Q: What does PET-OMat-S (machine-learned potential) give for tetragonal Ca4La4IrRu [No. 139] (-1% (001) biaxial strain)?
A: The strain-induced change in total energy is 2.045 meV/atom and the average in-plane stress (tensile positive) is -0.879 GPa.

Q: What does r²SCAN+D3(BJ)-ATM give for Rb2CuAgZn2Se4 [C2/m] (-2.4% uniaxial strain along [100])?
A: The strain-induced change in total energy is 1.539 meV/atom and the uniaxial stress σ (positive in tension) is -0.786 GPa.

Task: estimate the r²SCAN+D4 result for Al3NPAs [P3m1] (+1% uniaxial strain along [1-100]).
Answer: strain-induced change in total energy 0.484 meV/atom and uniaxial stress σ (positive in tension) 0.913 GPa

Task: estimate the PBEsol result for HgPbSe2 [P-4m2] (+3% biaxial strain in the (110) plane).
Answer: strain-induced change in total energy 3.171 meV/atom and average in-plane stress (tensile positive) 0.489 GPa

Task: estimate the PET-OMAD-S (machine-learned potential) result for orthorhombic YLu3Zr2P6 [No. 38] (-1.5% (010) biaxial strain).
Answer: strain-induced change in total energy 7.577 meV/atom and average in-plane stress (tensile positive) -4.290 GPa

Task: estimate the PET-OMAD-S (machine-learned potential) result for rhombohedral NaZnSeH [No. 166] (+1.5% (11-20) biaxial strain).
Answer: strain-induced change in total energy 1.552 meV/atom and average in-plane stress (tensile positive) 0.905 GPa

Task: estimate the PET-OMat-S (machine-learned potential) result for tetragonal Rb2HgGeSe4 [No. 121] (-1.5% (100) biaxial strain).
Answer: strain-induced change in total energy 2.066 meV/atom and average in-plane stress (tensile positive) -0.719 GPa

Q: What does revTPSS give for tetragonal zircon BiVO4 [I41/amd] (+3% uniaxial strain along [001])?
A: The strain-induced change in total energy is 7.986 meV/atom and the uniaxial stress σ (positive in tension) is 5.841 GPa.

Q: What does optPBE-vdW give for MgZn5S4Se2 [P3m1] (-1% biaxial strain in the (0001) plane)?
A: The strain-induced change in total energy is 1.878 meV/atom and the average in-plane stress (tensile positive) is -1.270 GPa.

Q: What does BLYP give for ferroelectric orthorhombic zirconium dioxide (+2.4% shear, axes [001] and [010])?
A: The strain-induced change in total energy is 1.573 meV/atom and the shear stress σ_s is 1.734 GPa.

Task: estimate the r²SCAN result for LiLuC2O6 [R-3] (+2.4% uniaxial strain along [0001], other dimensions held).
Answer: strain-induced change in total energy 1.694 meV/atom and uniaxial stress σ (positive in tension) 2.122 GPa

Q: What does r²SCAN give for tetragonal Al3PSb2 [No. 119] (-0.5% (110) biaxial strain)?
A: The strain-induced change in total energy is 0.415 meV/atom and the average in-plane stress (tensile positive) is -0.518 GPa.